[r²SCAN + T-matrix and Boltzmann transport] ZnInGaO₄ (indium gallium zinc oxide) (space group R3m, rhombohedral), P-for-O substitution (P_O), ordered structure, O site coordinated by 3 Ga and 1 Zn, +1 charge state, P relaxed off-center, electron-phonon scattering neglected, defect concentration 1×10²⁰ cm⁻³ (remark: this method missed its lab check on dopants that give free carriers; the real, disordered material conducts heat much less well): mean phonon-defect scattering rate at 0.5 THz (mass perturbation only) = 0.00026 ns⁻¹, mean phonon-defect scattering rate at 1 THz (mass perturbation only) = 0.0041 ns⁻¹, mean phonon-defect scattering rate at 1.5 THz (mass perturbation only) = 0.021 ns⁻¹, mean phonon-defect scattering rate at 2 THz (mass perturbation only) = 0.059 ns⁻¹, mean phonon-defect scattering rate at 3 THz (mass perturbation only) = 0.31 ns⁻¹, mean phonon-defect scattering rate at 4 THz (mass perturbation only) = 1.2 ns⁻¹
[HSE06 (partly with r²SCAN force constants) + T-matrix and Boltzmann transport] beta-Ga2O3 (space group C2/m), Au on Ga's site, octahedral Ga site, charge +2, no free-carrier scattering, 1e20 defects/cm³ (remark: the same calculation in r2SCAN missed its lab check on dopants that give free carriers; the longest shear waves are probably too slow): mean phonon-defect scattering rate at 1 THz (mass perturbation only) = 0.32 ns⁻¹
[r²SCAN + T-matrix and Boltzmann transport] monoclinic HfO2 (space group P21/c), Sn on Hf's site, charge -2, no free-carrier scattering, 1e20 defects/cm³ (remark: this method missed its lab check on dopants that give free carriers; the host's anharmonic force constants fit less well than usual): mean phonon-defect scattering rate at 1.5 THz (mass perturbation only) = 0.13 ns⁻¹, mean phonon-defect scattering rate at 2 THz (mass perturbation only) = 0.47 ns⁻¹, mean phonon-defect scattering rate at 3 THz (mass perturbation only) = 3.5 ns⁻¹, mean phonon-defect scattering rate at 4 THz (mass perturbation only) = 15 ns⁻¹, mean phonon-defect scattering rate at 6 THz (mass perturbation only) = 24 ns⁻¹, mean phonon-defect scattering rate at 8 THz (mass perturbation only) = 31 ns⁻¹
[r²SCAN + T-matrix and Boltzmann transport] wurtzite AlN (space group P63mc), P on Al's site, charge -2, P relaxed off the site, no free-carrier scattering, 1e20 defects/cm³ (remark: this method missed its lab check on dopants that give free carriers): mean phonon-defect scattering rate at 2 THz (mass perturbation only) = 0.0025 ns⁻¹, mean phonon-defect scattering rate at 3 THz (mass perturbation only) = 0.014 ns⁻¹, mean phonon-defect scattering rate at 4 THz (mass perturbation only) = 0.047 ns⁻¹, mean phonon-defect scattering rate at 6 THz (mass perturbation only) = 0.37 ns⁻¹, mean phonon-defect scattering rate at 8 THz (mass perturbation only) = 2.5 ns⁻¹, mean phonon-defect scattering rate at 12 THz (mass perturbation only) = 2.9 ns⁻¹
[PBEsol (partly with r²SCAN force constants) + T-matrix and Boltzmann transport] C (space group Fd-3m), Na on C's site, neutral, 3 unpaired electrons, 1e20 defects/cm³ (remark: the same calculation in r2SCAN missed its lab check; leaves out scattering by the defect's spin or reorientation; from a small supercell, whose images affect the defect strongly; rough, as a distortion around the defect is nearly unstable): mean phonon-defect scattering rate at 4 THz (mass perturbation only) = 0.040 ns⁻¹, mean phonon-defect scattering rate at 6 THz (mass perturbation only) = 0.23 ns⁻¹, mean phonon-defect scattering rate at 8 THz (mass perturbation only) = 0.86 ns⁻¹, mean phonon-defect scattering rate at 12 THz (mass perturbation only) = 8.3 ns⁻¹, mean phonon-defect scattering rate at 16 THz (mass perturbation only) = 51 ns⁻¹, mean phonon-defect scattering rate at 24 THz (mass perturbation only) = 41 ns⁻¹
[r²SCAN + T-matrix and Boltzmann transport] zinc-blende aluminum arsenide, H-for-As substitution (H_As), defect charge +2, H in a relaxed off-site position, scattering by free carriers excluded, 1e20 defects per cm³ (remark: this method missed its lab check on dopants that give free carriers): mean phonon-defect scattering rate at 0.5 THz (mass perturbation only) = 0.015 ns⁻¹, mean phonon-defect scattering rate at 1 THz (mass perturbation only) = 0.23 ns⁻¹, mean phonon-defect scattering rate at 1.5 THz (mass perturbation only) = 1.2 ns⁻¹, mean phonon-defect scattering rate at 2 THz (mass perturbation only) = 3.7 ns⁻¹, mean phonon-defect scattering rate at 3 THz (mass perturbation only) = 23 ns⁻¹, mean phonon-defect scattering rate at 4 THz (mass perturbation only) = 70 ns⁻¹
[PBEsol (partly with r²SCAN force constants) + T-matrix and Boltzmann transport] 4H-silicon carbide, Se-for-C substitution (Se_C), 4H, hexagonal carbon site, +2 charge state, defect density 1e20 cm⁻³, electron-phonon scattering neglected (remark: the same calculation in r2SCAN missed its lab check on dopants that give free carriers): mean phonon-defect scattering rate at 2 THz (mass perturbation only) = 0.56 ns⁻¹, mean phonon-defect scattering rate at 3 THz (mass perturbation only) = 3.7 ns⁻¹, mean phonon-defect scattering rate at 4 THz (mass perturbation only) = 19 ns⁻¹, mean phonon-defect scattering rate at 6 THz (mass perturbation only) = 270 ns⁻¹, mean phonon-defect scattering rate at 8 THz (mass perturbation only) = 85 ns⁻¹, mean phonon-defect scattering rate at 12 THz (mass perturbation only) = 69 ns⁻¹
[PBEsol (partly with r²SCAN force constants) + T-matrix and Boltzmann transport] zinc-blende GeSi (space group F4̄3m, cubic), Fe-for-Ge substitution (Fe_Ge), ordered model, charge q = 0, n_def = 1×10²⁰ cm⁻³ (remark: the same calculation in r2SCAN missed its lab check; from a small supercell, whose images affect the defect strongly; the real, disordered material conducts heat much less well): mean phonon-defect scattering rate at 0.5 THz (mass perturbation only) = 0.00064 ns⁻¹, mean phonon-defect scattering rate at 1 THz (mass perturbation only) = 0.011 ns⁻¹, mean phonon-defect scattering rate at 1.5 THz (mass perturbation only) = 0.066 ns⁻¹, mean phonon-defect scattering rate at 2 THz (mass perturbation only) = 0.33 ns⁻¹, mean phonon-defect scattering rate at 3 THz (mass perturbation only) = 5.0 ns⁻¹, mean phonon-defect scattering rate at 4 THz (mass perturbation only) = 7.7 ns⁻¹